With ωB97X-D3(BJ), we obtain for the gas-phase silylation Pt(MeCp)(CH3)3 + SiH4 → Pt(SiH3)(CH3)3 + MeCpH (MeCpH: 1-methylcyclopentadiene) a molar activation entropy from infinitely separated reactants along the singlet reaction path at 1 bar and 298 K of -164.5 J/(mol K) and a ΔZPE‡ (singlet, relative to separated reactants) of 3.6 kJ/mol.
Calculations on the gas-phase reaction H2O + SiH(NH2)3 → H2 + Si(OH)(NH2)3 (second reactant: a molecular model of a hydride on nitride; surface modeled: silicon nitride) with ωB97X-D3(BJ) yield a molar activation entropy from infinitely separated reactants along the singlet reaction path at 1 bar and 298 K of -160.1 J/(mol K) and a ΔZPE‡ (singlet, relative to separated reactants) of 1.8 kJ/mol.
Calculations on the gas-phase formation of SiBr₃Cl and Al(CH₃)₂Br from SiBr₄ and Al(CH₃)₂Cl via ligand exchange with ωB97X-D3(BJ) yield a molar activation entropy from infinitely separated reactants along the singlet reaction path at 1 bar and 298 K of -181.2 J/(mol K) and a ΔZPE‡ (singlet, relative to separated reactants) of 3.5 kJ/mol.
Calculations on the gas-phase reaction Al(CH3)3 + HOSiH2OSiH2OH → Al(OSiH2OSiH2OH)(CH3)2 + CH4 (path: proton relay through the neighboring OH; second reactant: a molecular model of a pair of neighbouring silanols; surface modeled: silica) with ωB97X-D3(BJ) yield a molar activation entropy from infinitely separated reactants along the singlet reaction path at 1 bar and 298 K of -191.2 J/(mol K) and a ΔZPE‡ (singlet, relative to separated reactants) of -1.5 kJ/mol.
With ωB97X-D3(BJ), we obtain for the gas-phase protolysis RuF5 + N2H4 → Ru(NH2NH)F4 + HF an activation entropy at 298 K and 1 bar (from separated reactants, quartet path) of -151.9 J/(mol K) and a zero-point contribution to the activation enthalpy (from separated reactants, quartet path) of -6.2 kJ/mol.
With ωB97X-D3(BJ), we obtain for the silyl-transfer reaction SiBr₄ + SiH₄ → SiH₃SiBr₃ + HBr in the gas phase a molar activation entropy from infinitely separated reactants along the singlet reaction path at 1 bar and 298 K of -126.0 J/(mol K) and a ΔZPE‡ (singlet, relative to separated reactants) of -0.7 kJ/mol.
With ωB97X-D3(BJ), we obtain for the silyl-transfer reaction TaBr₅ + SiH₂Cl₂ → Ta(SiHCl₂)Br₄ + HBr in the gas phase a molar activation entropy from infinitely separated reactants along the singlet reaction path at 1 bar and 298 K of -163.6 J/(mol K) and a ΔZPE‡ (singlet, relative to separated reactants) of -5.4 kJ/mol.
With ωB97X-D3(BJ), we obtain for the gas-phase reaction Mo(CO)5 + B(OH)(OSiH3)2 → MoH(OB(OSiH3)2)(CO)5 (second reactant: a molecular model of boron's hydroxyl; surface modeled: silica) a molar activation entropy from infinitely separated reactants along the singlet reaction path at 1 bar and 298 K of -173.0 J/(mol K) and a ΔZPE‡ (singlet, relative to separated reactants) of -13.0 kJ/mol.
Calculations on the gas-phase abstraction SiF4 + H → SiF3 + HF with ωB97X-D3(BJ) yield an entropy of activation at 298 K with respect to the free reactants (doublet channel, 1 bar standard state) of -73.7 J/(mol K) and a ZPE(TS) − ΣZPE(isolated reactants) for the doublet path of 7.8 kJ/mol.
With ωB97X-D3(BJ), we obtain for the gas-phase oxidative addition PtCl2(CO)2 + H2 → PtH2Cl2(CO)2 a molar activation entropy from infinitely separated reactants along the singlet reaction path at 1 bar and 298 K of -106.7 J/(mol K) and a ΔZPE‡ (singlet, relative to separated reactants) of 6.8 kJ/mol.
With ωB97X-D3(BJ), we obtain for the gas-phase formation of Si(CH₃)₄ and Al(CH₃)₂Cl from SiCl(CH₃)₃ and Al(CH₃)₃ via ligand exchange a molar activation entropy from infinitely separated reactants along the singlet reaction path at 1 bar and 298 K of -189.9 J/(mol K) and a ΔZPE‡ (singlet, relative to separated reactants) of 9.5 kJ/mol.
Calculations on the gas-phase reaction WCl5 + C6H5OH → W(OC6H5)Cl4 + HCl (second reactant: a molecular model of a phenolic hydroxyl; surface modeled: an oxidised carbon mask, or a resist) with ωB97X-D3(BJ) yield an entropy of activation at 298 K with respect to the free reactants (doublet channel, 1 bar standard state) of -178.1 J/(mol K) and a ZPE(TS) − ΣZPE(isolated reactants) for the doublet path of -10.9 kJ/mol.